Simulation summary

Calculations on amorphous Al₂O₃ with one added Rh atom (energetically preferred site of each cell, arithmetic mean over cells) with PBEsol on r2SCAN geometries (remark: not checked against measurements; a learned potential made the glass) yield a (3+/2+) thermodynamic transition level above the valence band edge of 0.58 eV.
With r2SCAN, we obtain for a Zn atom (bonded to 4 O; 3.42 Å from the defect) at an O vacancy holding one H (charge +1; as H on metal; the missing O was bonded to 2 Ga and 2 Zn; nearest metals Ga at 1.9 Å, Zn at 2.1 Å, Zn at 2.5 Å, Ga at 3.0 Å and Zn at 3.1 Å) in amorphous In-Ga-Zn oxide (In:Ga:Zn = 1:3:6) (remark: not checked against measurements; a learned potential made the glass; without the cell's charged background, about 0.2 eV higher per unit of positive charge; with the core hole its sign may differ) a Zn 1s binding energy shift without final-state effects, relative to the Zn average in the defect-free film of -0.85 eV and an initial-state contribution to the Zn 1s binding energy shift, referenced to the same atom with no defect present of 0.00 eV.
Calculations on polar orthorhombic (Pca21) ZrO₂ with La on 6.25% of the cation sites and F on 3.12% of the anion sites (fully relaxed, single Zr₃₀La₂O₆₂F₂ SQS) with r2SCAN+rVV10 (remark: not checked against measurements) yield a bulk modulus (Voigt–Reuss–Hill average) of 200 GPa and a GH of 98 GPa.
With ωB97M-V/SMD//B3LYP-D4, we obtain for the aqueous-phase reaction of H2O with Si(OH)₃-SiH₃ (Si cluster model) that breaks the Si-Si bond (1 further explicit water, in pure water, associative path) (remark: this method missed its lab check) a Gibbs free energy of activation ΔG‡ at 25 °C for the greatest climb from the reactants or any previously reached minimum of 112.5 kJ mol⁻¹ and a log10 of the per-bond transition state theory rate in s⁻¹ at 25 °C in pure H2O of -6.9.
Calculations on a surface Si atom (bonded to 2 Si and Ge, and to O of the adsorbate; 1.4 Å below the adsorbate-free surface's top heavy atom) beside reacted O2 (inserted into a surface Si-Si bond) on (2×1)-reconstructed Si₀.₅Ge₀.₅(100) with each dimer atom capped by a single H (surface concentration Γ = 0.82 nm⁻²) with r2SCAN+rVV10 (remark: one random arrangement of the alloy; other products may be lower) yield a length of the shortest silicon–silicon bond of 2.35 Å, a max. Si-Si bond distance of 2.39 Å, a Si–Ge bond length of 2.39 Å and a Si–O bond length to the adsorbate of 1.69 Å.
Calculations on the band of the bend of OH bonded to Zr (3 modes per cell) on hydroxylated monoclinic ZrO2(-111), with 2.3 terminal OH, 2.3 bridging OH and 2.3 H2O per nm² (1.3 nm² cell) with PBEsol (remark: not checked against measurements) yield an infrared band strength per cell for out-of-plane polarisation of 100 km/mol.
With PBE0-D3(BJ)//ωB97X-D3(BJ), we obtain for dissociative electron ionisation of an isolated Sb(NH₂)₃ molecule into Sb(NH₂)₂⁺, neutral NH₂ and 2 outgoing electrons (remark: not checked against measurements) a 0 K thermochemical limit for the reaction of 9.26 eV.
Calculations on a C atom (in C12H30HfN3; bonded to 2 H, N and C; one of 6 alike) of the adsorbed product of the step Si-H* + Hf(NEt2)4 → Si-Hf(NEt2)3* + HNEt2 on Si(100)-(2×1), with one H on each dimer atom (coverage 0.85 per nm²) with r2SCAN+rVV10 (remark: the product may have lower forms) yield a C–H bond length of 1.10 Å, a C–N bond length of 1.45 Å, a bonded C–C distance of 1.52 Å and a height relative to the topmost heavy atom of the surface before adsorption of 5.1 Å.
Calculations on Pt on Y's site in cubic Y2O3 [Ia-3] (on the 24d site with 6 O neighbours at a mean 2.28 Å) with HSE06 (remark: spin-orbit coupling matters here, and is left out; less sure for a partly filled d or f shell; a charge may not be stable; the carriers may be the host's own; the host's gap may be too narrow) yield a (3+/2+) thermodynamic transition level above the valence band edge of 0.09 eV and a (3+/2+) thermodynamic transition level below the conduction band edge of 5.56 eV.
With r2SCAN+rVV10, we obtain for a C atom (bonded to H, O and C, and to 2 Mo of the surface) of intact adsorbed butanal on adsorbate-free Mo(110) (surface concentration Γ = 0.89 nm⁻²) a C–H bond length of 1.14 Å, a C–O bond length of 1.42 Å, a bonded C–C distance of 1.51 Å, a minimum C–Mo bond distance to the substrate of 2.26 Å, a d_max(C–Mo) to the surface of 2.35 Å and a height relative to the topmost heavy atom of the surface before adsorption of 1.7 Å.
With B3LYP-D4/C-PCM, we obtain for the second TS of hydrolytic Ge–O bond scission by H2O in aqueous Ge(OH)₂F-OGe(OH)₃ (a molecular model of GeO₂) (3 further explicit waters, in pure water, associative path; at this point: H transfer) a Ge–O distance to the leaving group of 1.796 Å and a modulus of the imaginary frequency ωi of 537 1/cm.
With ωB97M-V/SMD//B3LYP-D4, we obtain for Si–N bond cleavage in SiF₃-N(SiH₃)₂ (a silicon nitride cluster model) by HF₂⁻ with NH₄⁺ in aqueous solution (3 extra explicit H2O, [preassociated etchant] = 1 M, associative mechanism) (remark: this method missed its lab check) an electronic energy change from the isolated reactants to intermediate 3 (adduct) of -140.7 kJ mol⁻¹, an electronic energy ΔE of transition state 4 (Si–N bond rupture) referenced to the free reactants of -114.2 kJ mol⁻¹ and an Eel(product complex) − Eel(separated reactants) of -147.2 kJ mol⁻¹.
With rev-vdW-DF2, we obtain for CH₃CH on the Si/Ti-terminated (0001) surface of Ti₅Si₃ (remark: this method missed its lab check; the program warned about an electronic state) a formation energy with CH₄(g) and H₂(g) as reference states of 0.39 eV.
With HSE06 + transition-state theory with r2SCAN prefactors, we obtain for missing oxygen atom in amorphous Ga-Zn oxide with an Ga-to-Zn atomic ratio of 1:2 (156-atom cell, configuration 1) (remark: a learned potential made the glass; not checked against measurements) a common logarithm of the defect's diffusion coefficient in cm² s⁻¹, charge state +2, 100 °C of -20.9, a common logarithm of the defect's diffusion coefficient in cm² s⁻¹, charge state +2, 200 °C of -16.7, a common logarithm of the defect's diffusion coefficient in cm² s⁻¹, charge state +2, 300 °C of -14.1 and a common logarithm of the defect's diffusion coefficient in cm² s⁻¹, charge state +2, 400 °C of -12.2.
With HSE06 (relaxed in HSE06), we obtain for fluorine incorporated in place of oxygen in an amorphous oxide of In, Ga and Zn in the atomic ratio 4:1:1 (for EF at the conduction band minimum and ½F₂ and ½O₂ reservoirs, at the oxygen site formerly bound to gallium at 1.85 and 1.87 Å and indium at 2.13 Å) (remark: a learned potential made the glass; not checked against measurements; one site in one model; includes a lasting rearrangement of the glass) a formation energy of the defect in the -1 charge state of 2.49 eV.
With r2SCAN, we obtain for Zn migration by the interstitial mechanism in 4H-SiC [P63mc] (path: the lowest for long-range travel within one plane, charge 0) (remark: a rival form or path lies close; a doubtful electronic state; it may have changed its form; not checked against measurements) a migration energy Em at ΔV/V0 = -1.5% (hydrostatic) of 0.834 eV and a diffusion barrier for the most favourable orientation under uniaxial [100] loading, strain +1% of 0.860 eV.
Calculations on the reaction Al(PMe3)* + 3 F* → Al vacancy + AlF3(PMe3)(g) at a top Al atom (originally bonded to 5 F) on AlF₃ (amorphous) (1.39 nm² supercell) with rev-vdW-DF2//r2SCAN+rVV10 (remark: not checked against measurements; a state may be metastable; one site of one small amorphous model) yield a desorption energy of the etching product of 3.26 eV.
With rev-vdW-DF2 on r2SCAN+rVV10 geometries, we obtain for one He atom in Nb₂O₅ in the amorphous state (at the migration bottleneck of one glass model, inside a ring with 5 Nb and 5 O members, centred 2.15 Å from the nearest atom before gas insertion, tightest contact 2.26 Å from guest He to host O) (remark: not checked against measurements; a learned potential made the glass) an energy barrier for permeation from the gas phase to the highest saddle point on the most favourable path through the glass of 0.39 eV and an activation energy for diffusion, from the most stable site to the top of the easiest path through the glass of 0.41 eV.
With r2SCAN, we obtain for low-density a-InGaZnO₄ (5.24 g/cm³) with interstitial O (where at net charge 0 the defect is a peroxide dumbbell, its two O ends bound to In at 2.15/2.43 Å and 2.15/2.23 Å respectively) (remark: a learned potential made the glass; not checked against measurements, and a related check on crystals missed; one site in one model; includes a lasting rearrangement of the glass) a (0/2-) thermodynamic transition level above the valence band edge of 0.50 eV.
Calculations on the reaction Ti(N(CH3)2)3(Cp)* → Ti(N(CH3)2)3* + (Cp)* on Si-terminated TiSi(210) (axes b < c < a) with rev-vdW-DF2 (remark: this method missed its lab check) yield a transition-state energy relative to the adsorbed reactant of 0.66 eV and an Ea,app (from the gas-phase reactant) of -0.52 eV.
With HSE06-D3//r2SCAN+rVV10, we obtain for HCl on the GaAs(100) 2×2 reconstruction, As-dimer terminated, one H per dimer (associative (non-dissociative) adsorption at 0.78 nm⁻²) (remark: not checked against measurements) an energy of adsorption, negative when adsorption is favorable of -0.38 eV.
Calculations on an ordered monolayer of the alkyne C14H26 (R-C≡CH → RCC* + ½ H2, R = dodecyl) on bare Ru(0001) (4.54 molecules per nm², 2 per cell) with rev-vdW-DF2 yield a number of tail bonds in the gauche conformation of 0 per cell, an average number of bonds anchoring the adsorbate to the surface of 6 per molecule and a mean bond length between adsorbate C and surface Ru of 2.19 Å.
Calculations on a C atom (in C7H14HfN3; bonded to H, 2 C and Hf; one of 5 alike) of the adsorbed product of the step N-Hf(C5H5)(NMe2)2* + N2H4 → N-Hf(C5H5)(NMe2)(NHNH2)* + HNMe2 (earlier: HfCp(NMe2)3 binds at N-H and loses NMe2 as HNMe2) on β-Si₃N₄(0001) surface with 6.0 NH₂ and 6.0 NH groups per nm² (surface concentration Γ = 0.67 nm⁻²) with PBEsol ΔSCF on r2SCAN+rVV10 geometries (remark: its lab check passed, but had no case like this; the product may have lower forms) yield an EB(C 1s) (adsorbate-free surface E_vac = 0, calibrated to one experimental line) of 289.07 eV.
With HSE06 on r2SCAN geometries, we obtain for an In atom (bonded to 6 O at 2.12 to 2.44 Å) in amorphous In2O3 (defect-free, quenched sample 3) (remark: such values missed their lab check, which had only other elements; a learned potential made the glass) a nuclear quadrupole interaction constant C_Q(¹¹⁵In) of 210 MHz.
Calculations on a surface Ir atom (bonded to 9 Ir, and to Cl of the adsorbate; 1.2 Å below the adsorbate-free surface's top heavy atom; one of 2 alike) beside intact adsorbed TiCl4 on O-covered Ir(111) (0.25 ML, fcc sites, 2×2) (surface concentration Γ = 0.98 nm⁻²) with r2SCAN+rVV10 yield a length of the shortest iridium–iridium bond of 2.69 Å, a max. Ir-Ir bond distance of 2.75 Å and an Ir–Cl bond length to the adsorbate of 2.40 Å.
Calculations on the gas-phase ion-pair formation e⁻ + GaMe2(SH) → GaMe(SH)⁺ + CH3⁻ + e⁻ with B2GP-PLYP-D3(BJ)//ωB97X-D3(BJ) (remark: not checked against measurements) yield a 0 K thermochemical limit for the reaction of 9.76 eV.
Calculations on the dissociation of adsorbed Ta(N(CH₃)₂)4 into adsorbed Ta(N(CH₃)₂)3 and N(CH₃)₂ on Al-terminated Al₃Ta(110) with rev-vdW-DF2 (remark: this method puts whole depositions too far uphill) yield a ΔrE for separately adsorbed species of -1.02 eV.
Calculations on the (110) surface of cubic ZnS (zinc(II) sulfide) [F4̄3m] (bulk cleaved between atomic layers separated by 1.91 Å, 19.1 Å slab with Zn and S in each outermost layer, after relaxation in the 1×1 in-plane cell) with r2SCAN (remark: on a k-mesh that may miss the band edges) yield a computed slab band gap including surface states of 2.82 eV.
With ωB97X-D3(BJ), we obtain for gaseous Co(PF3)3⁺ (triplet, cation of: tris(trifluorophosphine)cobalt) a Hirshfeld charge q(Co) of 0.17 e, a Hirshfeld charge on each trifluorophosphine ligand of 0.28 e, a Hirshfeld spin population on the Co atom of 1.88 and a Hirshfeld spin population on each trifluorophosphine ligand of 0.04.
Calculations on one HF molecule in organosilicate glass (SiCOH) with one methyl group to each Si (modelled as Si22C22O33H66) (at one cell's lowest site, centred 2.61 Å from the nearest atom of the undisturbed glass, closest contact H to O 1.70 Å) with r2SCAN on r2SCAN+rVV10 geometries (remark: not checked against measurements; the glass is a bond-switching model) yield an E_sol (vs. free gas, < 0 if bound) of -0.46 eV.
Calculations on wurtzite Al₀.₆₇Sc₀.₃₃N co-doped with Zn (2.08% of cation sites) and Hf (2.08% of cation sites) (fully relaxed, single Al₃₀Sc₁₆HfZnN₄₈ SQS) with r2SCAN yield a piezoelectrically stiffened longitudinal sound velocity along the c axis of 8.45 km s⁻¹.
Calculations on gaseous Ta(NtBu)(NMe2) (name: (tert-butylimido)(dimethylamido)tantalum) with PBE0-D3(BJ)//ωB97X-D3(BJ) (remark: not checked against measurements) yield a first vertical ionization energy of 5.96 eV, an adiabatic IE of 5.87 eV, a vertical electron affinity (VEA) of 0.40 eV, an adiabatic electron affinity (AEA) of 0.58 eV and a vertical electron detachment energy of the anion of 1.05 eV.